Calculations on LaCmCl<sub>6</sub> in P-6 with PBEsol yield a bulk modulus B<sub>0</sub> of 39 GPa. Calculations on TiSnSSe<sub>3</sub> in Cm with SG4 (remark: doubtful: it includes the strain energy of another functional's geometry) yield a ΔE<sub>f</sub> of -0.71 eV/atom. With optB86b-vdW, we obtain for the V<sub>O</sub> (q = 0) defect in SrBi<sub>2</sub>O<sub>6</sub> in P6<sub>3</sub>/mcm (36-atom simulation cell, with respect to the elemental phases) (remark: doubtful: it includes the strain energy of another functional's geometry) a formation enthalpy of 1.77 eV. Calculations on Cd<sub>3</sub>Zn<sub>2</sub>Se<sub>3</sub>S<sub>2</sub> in Cm with PET-OMat-S (machine-learned potential) yield a θ<sub>D</sub>^el of 229.0 K. With PBEsol+DMFT, we obtain for MoPt<sub>2</sub> in Cmmm a maximum dynamically screened moment of a d shell in the paramagnetic state of 0.108 Bohr magnetons, a largest equal-time local magnetic moment of any d shell of 1.804 Bohr magnetons and a mass enhancement m*/m of 1.051. With SevenNet-0 (machine-learned potential), we obtain for neutral antisite Sc on the Sr sublattice (ScSr) in Sr2ScRuO6 in R-3, rhombohedral (30-atom cell, from the pure elements) (remark: not the ground state) a formation enthalpy of -0.78 eV. With HSE06, we obtain for the (11-20) surface plane of Mg<sub>4</sub>Pt<sub>2</sub>InAl in P-6m2 (6.7 Å thick film) an E<sub>vac</sub> − E<sub>F</sub> of 4.09 eV. Calculations on the Nb<sub>Mo</sub> defect in MoNi<sub>2</sub>Si<sub>3</sub> in R3m (substitution level 1/4) with PET-OMat-S (machine-learned potential) yield an energy of substitution of -0.81 eV. With GAM, we obtain for a neutral Cu-on-Sn antisite in Ag2CuSnSe4 in I-4 (32-atom cell) an electronic density of states near the Fermi level (within about 0.4 eV) of 0.628 states/eV per atom. Calculations on RhCu<sub>4</sub>Zn<sub>5</sub> in P4/mmm with vdW-DF-cx yield an electronic density of states near the Fermi level (within about 0.2 eV) of 0.270 states/eV per atom. With PBEsol, we obtain for the (001) surface of ScNbGe in P4/nmm (22.1 Å film) an E<sub>vac</sub> − E<sub>F</sub> of 2.70 eV. Calculations on the (010) surface plane of Ba<sub>6</sub>IrO<sub>2</sub> in C2/m (4.4 Å thick film) with HSE06 yield a calculated energy gap of 0.00 eV.